Within r2SCAN, YSc3O6 (yttrium scandium oxide) [Ia-3] is found to have a band-gap shift per unit pressure of 9.5 meV/GPa, a calculated change in band gap per unit volumetric strain of -1.67 eV, a calculated logarithmic volume derivative of the minimum direct bandgap of -1.87 eV and a B of 175 GPa. Within r2SCAN, YPt4 [Imma] is found to have an incompressibility of 191 GPa. the Y-Ru compound Y3Ru2 [I4/mmm] was studied in r²SCAN+rVV10, where its mean atomic volume equals 22.5 A^3/atom. Within r2SCAN, ordered Hf0.5Zr0.5PtSn [Pm] is found to have a closest Hf–Pt contact distance of 2.74 Å, a closest Pt–Sn contact distance of 2.74 Å and a closest Zr–Pt contact distance of 2.76 Å. Within r2SCAN, the Mg-Rh-Al compound Mg2Rh3Al5 [C2/c] is found to have a 450 nm reflectance of 49 %, a 550 nm reflectance of 53 %, a 633 nm reflectance of 56 % and a 650 nm reflectance of 56 %. Within r²SCAN+U, Co2O4Si [Imma] is found to have an incompressibility of 191 GPa. Experiment gives Co2O4Si (γ (spinel), Fd-3m) a bulk modulus of 210 GPa (298 K, fitted together with K' = 3.1). Within r2SCAN, CN2OY4 [I4/mmm] is found to have a shear modulus of 119 GPa, a tensile modulus of 284 GPa, a Poisson's coefficient ν of 0.19, a mass density of 5.72 g/cm^3, a B of 155 GPa and a universal anisotropic index of 0.00. Within r2SCAN, NbAuB (niobium gold boride) [Cmcm] is found to have a mean atomic volume of 13.4 A^3/atom.